Simulation summary

Task: estimate the RPA@PBEsol result for Mn5Fe (P-6m2) (remark: doubtful: it includes the strain energy of another functional's geometry).
Answer: formation energy from the elements 0.15 eV atom⁻¹

Task: estimate the B1WC result for β-NiC2O4 (remark: not the ground state).
Answer: calculated width of the largest electronic gap close to E_F 3.486 eV, calculated energy of the lowest unoccupied state relative to the highest occupied state 3.486 eV and largest single-site spin moment (m_max) 1.715 μ_B

Task: estimate the HSE03 result for Be2SeTe (I-42d).
Answer: calculated lowest direct bandgap 2.756 eV and harmonic mean of the directional hole effective masses 0.416 m_e

Q: What does DFT (PBEsol) give for a (001)-oriented Zr2BN surface (Cmcm) (4.8 Å thick film)?
A: The work function φ is 3.39 eV.

Q: What does HISS give for a (10-10)-oriented Mn3Cu4Ge2 surface (P-62m) (12.0 Å thick film)?
A: The work function φ is 4.20 eV.

Q: What does r2SCAN meta-GGA give for a (10-10)-oriented GdNiAl surface (P-62m) (5.9 Å thick film)?
A: The work function φ is 2.88 eV.

Q: What does SevenNet-0+D3(BJ) (machine-learned potential) give for a sheet of SbSeCl (R-3m) (2 layers)?
A: The cleavage energy E_cl is 0.34 J m⁻².

Q: What does DFT (PBEsol) give for Co4Ni3 (Immm)?
A: The atomic volume is 10.4 Å³/atom.